Calculated properties

| compound | system | theory | remark | log₁₀ of the forward reaction rate (s⁻¹) including zero-point energy at 125 °C | log₁₀ of the forward reaction rate (s⁻¹) including zero-point energy at 400 °C | log10 of the backward rate constant in s⁻¹, including ZPE correction, at 125 °C | log10 of the backward rate constant in s⁻¹, including ZPE correction, at 400 °C |
|---|---|---|---|---|---|---|---|
| (Ga2Al)≡N• dangling bond near the Si3N4/polar Al0.25Ga0.75N interfaces | 0.8 Å into the Al0.25Ga0.75N from interface 2, the N face, (000-1), of Al0.25Ga0.75N against Si3N4, total charge 0, reaction: N-H + H′2 → N-H′ + HH′ | r2SCAN+rVV10 + transition-state theory with a kT/h prefactor | one path at one site in one model; more than one step, with one saddle converged; not checked against measurements | -7.2 | 1.2 | -7.2 | 1.2 |
| SiO2 on Si0.5Ge0.5(001) pseudomorphic to Si | Si dangling bond (backed by two Si and one Ge, a centre of the Pb family) near the interface, 0.9 Å into the Si0.5Ge0.5 from interface 1, total charge 0, reaction: Si-Cl + H2O → Si-OH + HCl | RPBE + transition-state theory with a kT/h prefactor | one path at one site in one model; not checked against measurements | 5.5 | 8.7 | 10.2 | 11.6 |